DFT results

Task: estimate the r2SCAN result for CuMg₂O₃(201) (space group #12) (top layer O, then CuMg₂O, from the bulk band edges).
Answer: EA 3.6 eV

Q: What does HSE06 give for wurtzite aluminium nitride(101̄0) (space group #186) (top layer AlN, then AlN, from the bulk band edges)?
A: The EA is 1.1 eV.
In experiments on AlN (P63mc), the electron affinity is 1.9 eV.

Task: estimate the HSE06 result for the (001) surface of RuGa3 (space group P42/mnm) (ending in Ga over Ga, from the bulk band edges).
Answer: EA 3.5 eV

Q: What does HSE06 give for ordered GeSe₀.₇₅S₀.₂₅(100) (space group #31) (top layer Ge₂Se₂, then Ge₂SeS, from the bulk band edges)?
A: The EA is 3.6 eV.

Task: estimate the HSE06 result for CaGe(PO₄)₂(201̄) (space group #15) (top layer a half layer of CaO₂, then 2 O, P, GeO₂, P, 2 O, CaO₂ and 2 O, from the bulk band edges).
Answer: EA 2.7 eV

Task: estimate the HSE06 result for the (110) surface of MgHg3Te4 (space group Pmn21) (ending in HgTe over HgTe, HgTe and MgTe, from the bulk band edges).
Answer: EA 4.7 eV

Q: What does HSE06 give for the (01-12) surface of Rb3Sc2Cl9 (space group R-3c) (ending in half a plane of Cl over Rb, from the bulk band edges)?
A: The EA is 2.9 eV.

Task: estimate the r2SCAN result for ordered Sr₀.₇₅Ca₀.₂₅O(221) (space group #65) (top layer SrCaO₂, then Sr₂O₂, from the bulk band edges).
Answer: EA 0.3 eV

Q: What does r2SCAN+U give for BaTi₈O₁₆(010) (space group #2) (top layer a half layer of Ba, then 2 O, from the bulk band edges)?
A: The EA is 3.0 eV.

Task: estimate the r2SCAN result for AgRuF₆(101̄4) (space group #148) (top layer F, then F, from the bulk band edges).
Answer: EA 6.8 eV

Q: What does r2SCAN+rVV10 give for the (100) facet of cadmium formate dihydrate (C₂H₆CdO₆) (space group #14) (top layer HO₂, then C, from the bulk band edges)?
A: The EA is 2.2 eV.

Task: estimate the HSE06 result for the (110) facet of potassium phosphinate (KH₂PO₂) (space group #15) (top layer H, then HPO, from the bulk band edges).
Answer: EA 0.4 eV

Q: What does HSE06 give for La₁₁Y₅O₂₄(110) (space group #5) (top layer LaO₂, then Y₂O₂, LaO₂ and LaO₃, from the bulk band edges)?
A: The EA is 0.9 eV.

Q: What does HSE06 give for langasite-type La₃Ga₅SnO₁₄(101̄0) (top layer O, then GaO, from the bulk band edges)?
A: The EA is 2.6 eV.

Task: estimate the HSE06 result for BaAgP(101̄2) (space group #194) (top layer AgP, then 2 Ba, from the bulk band edges).
Answer: EA 2.2 eV

Task: estimate the HSE06 result for ZnPdF₆(101̄1) (space group #148) (top layer a half layer of Zn, then F, from the bulk band edges).
Answer: EA 7.4 eV

Q: What does HSE06 give for AgCuCdSiTe₄(001) (space group #82) (top layer a half layer of AgCu, then 2 Te, from the bulk band edges)?
A: The EA is 3.7 eV.

Q: What does HSE06 give for the (001) surface of CuMg2AlSe4 (space group I-42m) (ending in half a plane of Mg over 2 Se, from the bulk band edges)?
A: The EA is 4.5 eV.

Q: What does r2SCAN+rVV10 give for Ca₆ZrSe₈(210) (space group #225) (top layer Se, then Ca₂ZrSe₂, from the bulk band edges)?
A: The EA is 3.5 eV.

Q: What does HSE06 give for the (110) surface of CsP7 (space group Pbcm) (ending in P over 3 P (out of 7 P), half a plane of P, 2 P, 2 P, half a plane of P, 4 P (out of 7 P) and 2 Cs, from the bulk band edges)?
A: The EA is 4.1 eV.

Task: estimate the HSE06 result for KPdPS₄(001) (space group #136) (top layer a half layer of K, then S, from the bulk band edges).
Answer: EA 2.2 eV

Task: estimate the r2SCAN result for SrYBS₄(001) (space group #11) (top layer Sr, then S, from the bulk band edges).
Answer: EA 1.2 eV

Q: What does r2SCAN+U give for the (11-22) surface of LaCoSeO6 (space group P312) (ending in O over 2 O, from the bulk band edges)?
A: The EA is 3.4 eV.

Task: estimate the r2SCAN+rVV10 result for Ag₂In₂TeSe₃(110) (space group #5) (top layer Te, then In, from the bulk band edges).
Answer: EA 5.0 eV

Task: estimate the r2SCAN result for K₂HgCl₄·H₂O(010) (space group #55) (top layer KCl₂, then K, from the bulk band edges).
Answer: EA 3.0 eV

Q: What does r2SCAN give for CaC2-type barium dioxide(110) (top layer BaO₂, then BaO₂, from the bulk band edges)?
A: The EA is 0.8 eV.

Task: estimate the HSE06 result for the (011̄2) facet of tetrapotassium cadmium hexachloride (K₄CdCl₆) (space group #167) (top layer a half layer of K, then Cl, from the bulk band edges).
Answer: EA 0.6 eV

Task: estimate the r2SCAN result for Rb₂KBiF₆(110) (space group #225) (top layer 2 F, then Rb₂KBiF₂, from the bulk band edges).
Answer: EA 0.7 eV

Task: estimate the r2SCAN result for Sr₃CaRhO₆(022̄1) (space group #167) (top layer O (out of SrCaO₂), then O and Sr, from the bulk band edges).
Answer: EA 3.6 eV

Task: estimate the r2SCAN result for 15R-carborundum(112̄0) (top layer SiC, then SiC, from the bulk band edges).
Answer: EA 3.8 eV
In the lab, SiC (4H, P63mc) shows an electron affinity of 3.17 eV.

Q: What does HSE06 give for Ti₃V₂O₉(201̄) (space group #15) (top layer O, then TiO, O and V₂O, from the bulk band edges)?
A: The EA is 4.5 eV.

Q: What does r2SCAN give for Cu₂Nb₈O₂₁(100) (space group #12) (top layer Nb, then 2 O, from the bulk band edges)?
A: The EA is 3.7 eV.